Simulation summary

At the ωB97M-V//r2SCAN+rVV10 level, the reaction HfH* + F* + H2(g) → HfH2* + HF(g) at a top Hf atom (originally bonded to 5 F and 1 O) on a-HfO2 with an areal fluorine density of 6.7×10¹⁴ cm⁻² (1.19 nm² surface cell) (remark: not checked against measurements; one patch of a glass that a learned potential made; the surface is metastable, as it has a lower form) shows a reaction energy of the ligand's uptake of 2.01 eV.
At the rev-vdW-DF2//r2SCAN+rVV10 level, the reaction La* + F* + Hdmae(g) → La(dmae)* + HF(g) (dmae = 2-dimethylaminoethoxide) at a top La atom (originally bonded to 9 F) on LaF3(0001) surface (1.33 nm² surface cell) (remark: not checked against measurements) shows a reaction energy of the ligand's uptake of -0.17 eV.
According to r2SCAN+rVV10, the reaction Zr* + TMEDA(g) → Zr(TMEDA)* (TMEDA = tetramethylethylenediamine) at the added Zr atom (originally bonded to 6 F) on (100) surface of β-ZrF4 with one ZrF4 unit added (1.54 nm² surface cell) (remark: not checked against measurements) has a reaction energy of the ligand's uptake of -2.88 eV.
According to RPBE//r2SCAN+rVV10, the reaction Hf(CH3)* + F* + CH4(g) → Hf(CH3)2* + HF(g) at the added Hf atom (originally bonded to 6 F) on HfF4(100) + 1 HfF4 unit (1.52 nm² surface cell) (remark: not checked against measurements) has a reaction energy of the ligand's uptake of 3.01 eV.
According to HSE06-D3(BJ)//r2SCAN+rVV10, the reaction In(NMe2)2* + F* + HNMe2(g) → In(NMe2)3* + HF(g) at a top In atom (originally bonded to 6 F) on InF3(01-12) (1.17 nm² cell) (remark: not checked against measurements; a state may be metastable) has a reaction energy of the ligand's uptake of 0.91 eV.
According to ωB97M-V//r2SCAN+rVV10, the reaction Hf(OCH3)* + F* + CH3OH(g) → Hf(OCH3)2* + HF(g) at a top Hf atom (originally bonded to 6 F) on amorphous HfF4 (1.39 nm² cell) (remark: not checked against measurements; one site of one small amorphous model) has a reaction energy of the ligand's uptake of 0.05 eV.
According to r2SCAN+rVV10, the reaction In(NMe2)2* + F* + HNMe2(g) → In(NMe2)3* + HF(g) at a top In atom (originally bonded to 3 O and 3 F) on fluorinated In2O3(111) surface of the bixbyite phase at a F coverage of 3.4 nm⁻² (1.78 nm² surface cell) (remark: not checked against measurements; a state may be metastable) has a reaction energy of the ligand's uptake of 1.44 eV.
At the RPBE//r2SCAN+rVV10 level, the reaction HfH* + F* + H2(g) → HfH2* + HF(g) at a top Hf atom (originally bonded to already come out onto the surface, 6.3 Å from its site, and has 6 F) on F-terminated m-HfO2(-111) (18.3 F nm⁻²) (with surface reconstruction, 1.31 nm² surface cell) (remark: not checked against measurements; the surface has many rebuilt forms, and lower ones may exist; the surface is metastable, as it has a lower form) shows a reaction energy of the ligand's uptake of 1.56 eV.